hexagonal Ti2AlN [P63/mmc], chlorine trapped by the titanium vacancy by r2SCAN (remark: not checked against measurements) => log10 of the vacancy concentration per host atom required to trap 50% of the Cl at 100 °C -35.8, log10 of the vacancy concentration per host atom required to trap 50% of the Cl at 400 °C -20.4, log10 of the vacancy concentration per host atom required to trap 50% of the Cl at 800 °C -13.3
Nb2N [P-31m], Cl trapped at a vacancy of N, the lowest of the inequivalent N sites by PBEsol on rescaled r2SCAN geometries (remark: not checked against measurements; the lowest interstitial has a host atom off its site, which may take a high barrier to reach; in the undisturbed crystal it would dissolve less, bind to vacancies more strongly and perhaps move faster) => log10 of the vacancy concentration per host atom required to trap 50% of the Cl at 100 °C -30.0, log10 of the vacancy concentration per host atom required to trap 50% of the Cl at 400 °C -16.6, log10 of the vacancy concentration per host atom required to trap 50% of the Cl at 800 °C -10.3